DFT results

Formula & Space group & System & Theory & Remark & Result \\
\hline
cuprostibite (Cu$_{2}$Sb) & - & r2SCAN structure & HSE06 + Boltzmann transport with a constant mean free path & the same calculation in r2SCAN missed its lab check & ordinary weak-field Hall coefficient at 295 K (negative if electron-like) (field along a) 1.30 ×10⁻¹⁰ m³/C; ordinary weak-field Hall coefficient at 295 K (negative if electron-like) (field along c) 1.67 ×10⁻¹⁰ m³/C; ordinary weak-field Hall coefficient at 295 K (negative if electron-like) (averaged over directions) 1.42 ×10⁻¹⁰ m³/C \\
Ba$_{3}$Cd$_{2}$Sb$_{4}$ & C2/m & r2SCAN structure, axes b < c < a & LAK + Boltzmann transport with a constant relaxation time & the same calculation in r2SCAN missed its lab check on Hall coefficients for a constant mean free path; without dispersion, so weakly bound layers or chains may lie too far apart; its Fermi surface is small, so slight doping could change this greatly; so anisotropic that a polycrystal's value can lie far from the mean & ordinary weak-field Hall coefficient at 295 K (negative if electron-like) (averaged over directions) 122 ×10⁻¹⁰ m³/C \\
Ca$_{2}$Ni$_{3}$Ge$_{2}$ & Pmma & r2SCAN structure, axes b < c < a & PBEsol + Boltzmann transport with a constant relaxation time & the same calculation in r2SCAN missed its lab check on Hall coefficients for a constant mean free path; so anisotropic that a polycrystal's value can lie far from the mean & ordinary weak-field Hall coefficient at 295 K (negative if electron-like) (field along a) -2.06 ×10⁻¹⁰ m³/C; ordinary weak-field Hall coefficient at 295 K (negative if electron-like) (field along b) 1.85 ×10⁻¹⁰ m³/C; ordinary weak-field Hall coefficient at 295 K (negative if electron-like) (field along c) 3.08 ×10⁻¹⁰ m³/C; ordinary weak-field Hall coefficient at 295 K (negative if electron-like) (averaged over directions) 0.957 ×10⁻¹⁰ m³/C \\
D022 Al$_{3}$Ti & I4/mmm & r2SCAN structure & r2SCAN + Boltzmann transport with a constant mean free path & this method missed its lab check; a component's sign depends on the scattering that is assumed & ordinary weak-field Hall coefficient at 295 K (negative if electron-like) (field along a) 2.07 ×10⁻¹⁰ m³/C; ordinary weak-field Hall coefficient at 295 K (negative if electron-like) (field along c) 2.57 ×10⁻¹⁰ m³/C; ordinary weak-field Hall coefficient at 295 K (negative if electron-like) (averaged over directions) 2.23 ×10⁻¹⁰ m³/C \\
NbRhP & Pnma & r2SCAN structure, axes b < a < c & r2SCAN + spin-orbit coupling + Boltzmann transport with a constant mean free path & the same calculation in r2SCAN missed its lab check; a component's sign depends on the scattering that is assumed & ordinary weak-field Hall coefficient at 295 K (negative if electron-like) (field along a) 0.272 ×10⁻¹⁰ m³/C; ordinary weak-field Hall coefficient at 295 K (negative if electron-like) (field along b) -5.72 ×10⁻¹⁰ m³/C; ordinary weak-field Hall coefficient at 295 K (negative if electron-like) (field along c) -2.80 ×10⁻¹⁰ m³/C; ordinary weak-field Hall coefficient at 295 K (negative if electron-like) (averaged over directions) -2.75 ×10⁻¹⁰ m³/C \\
BaSn & Cmcm & axes c < a < b & PBEsol + Boltzmann transport with electron-phonon scattering & the same calculation in r2SCAN missed its lab check on Hall coefficients for a constant mean free path; so anisotropic that a polycrystal's value can lie far from the mean; the functionals disagree on the Hall coefficient's sign & ordinary weak-field Hall coefficient at 295 K (negative if electron-like) (field along a) 0.270 ×10⁻¹⁰ m³/C; ordinary weak-field Hall coefficient at 295 K (negative if electron-like) (field along b) 37.5 ×10⁻¹⁰ m³/C; ordinary weak-field Hall coefficient at 295 K (negative if electron-like) (field along c) -1.99 ×10⁻¹⁰ m³/C; ordinary weak-field Hall coefficient at 295 K (negative if electron-like) (averaged over directions) 11.9 ×10⁻¹⁰ m³/C; phonon-limited Hall mobility at 295 K (from the means over directions) 18 cm²/(V s) \\
SrAu$_{3}$In$_{3}$ & Pmmn & r2SCAN structure, axes a < b < c & PBEsol + Boltzmann transport with a constant mean free path & the same calculation in r2SCAN missed its lab check; a component's sign depends on the scattering that is assumed & ordinary weak-field Hall coefficient at 295 K (negative if electron-like) (field along a) 0.758 ×10⁻¹⁰ m³/C; ordinary weak-field Hall coefficient at 295 K (negative if electron-like) (field along b) 1.59 ×10⁻¹⁰ m³/C; ordinary weak-field Hall coefficient at 295 K (negative if electron-like) (field along c) 1.30 ×10⁻¹⁰ m³/C; ordinary weak-field Hall coefficient at 295 K (negative if electron-like) (averaged over directions) 1.21 ×10⁻¹⁰ m³/C \\
LuNiSn & Pnma & r2SCAN structure, axes b < a < c & HSE06 + Boltzmann transport with a constant mean free path & the same calculation in r2SCAN missed its lab check & ordinary weak-field Hall coefficient at 295 K (negative if electron-like) (field along a) 5.04 ×10⁻¹⁰ m³/C; ordinary weak-field Hall coefficient at 295 K (negative if electron-like) (field along b) -0.444 ×10⁻¹⁰ m³/C; ordinary weak-field Hall coefficient at 295 K (negative if electron-like) (field along c) 1.27 ×10⁻¹⁰ m³/C; ordinary weak-field Hall coefficient at 295 K (negative if electron-like) (averaged over directions) 1.96 ×10⁻¹⁰ m³/C \\
Heusler CuAuZn$_{2}$ & Fm-3m & r2SCAN structure & LAK + Boltzmann transport with a constant relaxation time & the same calculation in r2SCAN missed its lab check on Hall coefficients for a constant mean free path; the lattice has imaginary phonons at 295 K in one or more functionals & ordinary weak-field Hall coefficient at 295 K (negative if electron-like) 0.426 ×10⁻¹⁰ m³/C \\
YRh$_{2}$Ge$_{2}$ & I4/mmm & r2SCAN structure & HSE06 + Boltzmann transport with a constant relaxation time & the same calculation in r2SCAN missed its lab check on Hall coefficients for a constant mean free path; a component's sign depends on the scattering that is assumed & ordinary weak-field Hall coefficient at 295 K (negative if electron-like) (field along a) 6.79 ×10⁻¹⁰ m³/C; ordinary weak-field Hall coefficient at 295 K (negative if electron-like) (field along c) 6.18 ×10⁻¹⁰ m³/C; ordinary weak-field Hall coefficient at 295 K (negative if electron-like) (averaged over directions) 6.59 ×10⁻¹⁰ m³/C \\
LaRh3Ga2 & P6/mmm & r2SCAN structure & PBEsol + Boltzmann transport with a constant relaxation time & the same calculation in r2SCAN missed its lab check on Hall coefficients for a constant mean free path; may not be converged; so anisotropic that a polycrystal's value can lie far from the mean & ordinary weak-field Hall coefficient at 295 K (negative if electron-like) (field along a) -0.225 ×10⁻¹⁰ m³/C; ordinary weak-field Hall coefficient at 295 K (negative if electron-like) (field along c) 11.1 ×10⁻¹⁰ m³/C; ordinary weak-field Hall coefficient at 295 K (negative if electron-like) (averaged over directions) 3.55 ×10⁻¹⁰ m³/C \\
MnP-type ZrTe & - & r2SCAN structure, axes b < c < a & r2SCAN + spin-orbit coupling + Boltzmann transport with a constant relaxation time & the same calculation in r2SCAN missed its lab check on Hall coefficients for a constant mean free path & ordinary weak-field Hall coefficient at 295 K (negative if electron-like) (field along a) -16.8 ×10⁻¹⁰ m³/C; ordinary weak-field Hall coefficient at 295 K (negative if electron-like) (field along b) 15.9 ×10⁻¹⁰ m³/C; ordinary weak-field Hall coefficient at 295 K (negative if electron-like) (field along c) -18.2 ×10⁻¹⁰ m³/C; ordinary weak-field Hall coefficient at 295 K (negative if electron-like) (averaged over directions) -6.33 ×10⁻¹⁰ m³/C \\
YAuAl & Pnma & r2SCAN structure, axes b < a < c & r2SCAN + Boltzmann transport with a constant mean free path & this method missed its lab check; a component's sign depends on the scattering that is assumed; so anisotropic that a polycrystal's value can lie far from the mean & ordinary weak-field Hall coefficient at 295 K (negative if electron-like) (field along a) 4.48 ×10⁻¹⁰ m³/C; ordinary weak-field Hall coefficient at 295 K (negative if electron-like) (field along b) -2.83 ×10⁻¹⁰ m³/C; ordinary weak-field Hall coefficient at 295 K (negative if electron-like) (field along c) 2.43 ×10⁻¹⁰ m³/C; ordinary weak-field Hall coefficient at 295 K (negative if electron-like) (averaged over directions) 1.36 ×10⁻¹⁰ m³/C \\
Ti$_{2}$PbC & P6$_{3}$/mmc & r2SCAN structure & r2SCAN + Boltzmann transport with a constant relaxation time & this method missed its lab check on Hall coefficients for a constant mean free path; so anisotropic that a polycrystal's value can lie far from the mean & ordinary weak-field Hall coefficient at 295 K (negative if electron-like) (field along a) -5.32 ×10⁻¹⁰ m³/C; ordinary weak-field Hall coefficient at 295 K (negative if electron-like) (field along c) -2.10 ×10⁻¹⁰ m³/C; ordinary weak-field Hall coefficient at 295 K (negative if electron-like) (averaged over directions) -4.24 ×10⁻¹⁰ m³/C \\
Sc$_{5}$Pd$_{4}$Si$_{6}$ & Immm & r2SCAN structure, axes a < b < c & HSE06 + Boltzmann transport with a constant mean free path & the same calculation in r2SCAN missed its lab check; so anisotropic that a polycrystal's value can lie far from the mean & ordinary weak-field Hall coefficient at 295 K (negative if electron-like) (field along a) -4.36 ×10⁻¹⁰ m³/C; ordinary weak-field Hall coefficient at 295 K (negative if electron-like) (field along b) 9.03 ×10⁻¹⁰ m³/C; ordinary weak-field Hall coefficient at 295 K (negative if electron-like) (field along c) 10.3 ×10⁻¹⁰ m³/C; ordinary weak-field Hall coefficient at 295 K (negative if electron-like) (averaged over directions) 5.01 ×10⁻¹⁰ m³/C \\
Pt2NiGe & Fmmm & r2SCAN structure, axes a < b < c & HSE06 + Boltzmann transport with a constant mean free path & the same calculation in r2SCAN missed its lab check; the mean Hall coefficient's sign depends on the scattering that is assumed & ordinary weak-field Hall coefficient at 295 K (negative if electron-like) (field along a) 4.01 ×10⁻¹⁰ m³/C; ordinary weak-field Hall coefficient at 295 K (negative if electron-like) (field along b) 3.76 ×10⁻¹⁰ m³/C; ordinary weak-field Hall coefficient at 295 K (negative if electron-like) (field along c) -0.046 ×10⁻¹⁰ m³/C; ordinary weak-field Hall coefficient at 295 K (negative if electron-like) (averaged over directions) 2.57 ×10⁻¹⁰ m³/C \\
Rb2Au3Tl & Pmma & r2SCAN structure, axes a < b < c & PBEsol + Boltzmann transport with a constant mean free path & the same calculation in r2SCAN missed its lab check; the mean Hall coefficient's sign depends on the scattering that is assumed; so anisotropic that a polycrystal's value can lie far from the mean & ordinary weak-field Hall coefficient at 295 K (negative if electron-like) (field along a) -96.7 ×10⁻¹⁰ m³/C; ordinary weak-field Hall coefficient at 295 K (negative if electron-like) (field along b) 50.8 ×10⁻¹⁰ m³/C; ordinary weak-field Hall coefficient at 295 K (negative if electron-like) (field along c) 28.8 ×10⁻¹⁰ m³/C; ordinary weak-field Hall coefficient at 295 K (negative if electron-like) (averaged over directions) -5.72 ×10⁻¹⁰ m³/C \\
Li$_{2}$Ga & Cmcm & r2SCAN structure, axes c < a < b & r2SCAN + Boltzmann transport with a constant relaxation time & this method missed its lab check on Hall coefficients for a constant mean free path; a component's sign depends on the scattering that is assumed & ordinary weak-field Hall coefficient at 295 K (negative if electron-like) (field along a) 1.50 ×10⁻¹⁰ m³/C; ordinary weak-field Hall coefficient at 295 K (negative if electron-like) (field along b) 0.307 ×10⁻¹⁰ m³/C; ordinary weak-field Hall coefficient at 295 K (negative if electron-like) (field along c) 0.369 ×10⁻¹⁰ m³/C; ordinary weak-field Hall coefficient at 295 K (negative if electron-like) (averaged over directions) 0.724 ×10⁻¹⁰ m³/C \\
LiNi$_{2}$Si & Fm-3m & r2SCAN structure & PBEsol + Boltzmann transport with a constant relaxation time & the same calculation in r2SCAN missed its lab check on Hall coefficients for a constant mean free path & ordinary weak-field Hall coefficient at 295 K (negative if electron-like) 0.400 ×10⁻¹⁰ m³/C \\
ZrRu$_{2}$ & P6$_{3}$/mmc & r2SCAN structure & HSE06 + Boltzmann transport with a constant mean free path & the same calculation in r2SCAN missed its lab check; the mean Hall coefficient's sign depends on the scattering that is assumed & ordinary weak-field Hall coefficient at 295 K (negative if electron-like) (field along a) 1.56 ×10⁻¹⁰ m³/C; ordinary weak-field Hall coefficient at 295 K (negative if electron-like) (field along c) -1.64 ×10⁻¹⁰ m³/C; ordinary weak-field Hall coefficient at 295 K (negative if electron-like) (averaged over directions) 0.492 ×10⁻¹⁰ m³/C \\
Cu3AsSe4 & I-42m & r2SCAN structure & r2SCAN + spin-orbit coupling + Boltzmann transport with a constant mean free path & the same calculation in r2SCAN missed its lab check; a component's sign depends on the scattering that is assumed & ordinary weak-field Hall coefficient at 295 K (negative if electron-like) (field along a) 10.0 ×10⁻¹⁰ m³/C; ordinary weak-field Hall coefficient at 295 K (negative if electron-like) (field along c) -0.093 ×10⁻¹⁰ m³/C; ordinary weak-field Hall coefficient at 295 K (negative if electron-like) (averaged over directions) 6.66 ×10⁻¹⁰ m³/C \\
CaPd$_{2}$Si$_{2}$ & I4/mmm & r2SCAN structure & PBEsol + Boltzmann transport with a constant relaxation time & the same calculation in r2SCAN missed its lab check on Hall coefficients for a constant mean free path; a component's sign depends on the scattering that is assumed & ordinary weak-field Hall coefficient at 295 K (negative if electron-like) (field along a) 1.14 ×10⁻¹⁰ m³/C; ordinary weak-field Hall coefficient at 295 K (negative if electron-like) (field along c) -0.181 ×10⁻¹⁰ m³/C; ordinary weak-field Hall coefficient at 295 K (negative if electron-like) (averaged over directions) 0.696 ×10⁻¹⁰ m³/C \\
YPdGa2 & Cmcm & r2SCAN structure, axes a < c < b & r2SCAN + spin-orbit coupling + Boltzmann transport with a constant relaxation time & the same calculation in r2SCAN missed its lab check on Hall coefficients for a constant mean free path & ordinary weak-field Hall coefficient at 295 K (negative if electron-like) (field along a) 2.75 ×10⁻¹⁰ m³/C; ordinary weak-field Hall coefficient at 295 K (negative if electron-like) (field along b) 6.66 ×10⁻¹⁰ m³/C; ordinary weak-field Hall coefficient at 295 K (negative if electron-like) (field along c) 4.64 ×10⁻¹⁰ m³/C; ordinary weak-field Hall coefficient at 295 K (negative if electron-like) (averaged over directions) 4.68 ×10⁻¹⁰ m³/C \\
A15 Mo3Si & Pm-3n & r2SCAN structure & LAK + Boltzmann transport with a constant mean free path & the same calculation in r2SCAN missed its lab check; the mean Hall coefficient's sign depends on the scattering that is assumed & ordinary weak-field Hall coefficient at 295 K (negative if electron-like) -0.654 ×10⁻¹⁰ m³/C \\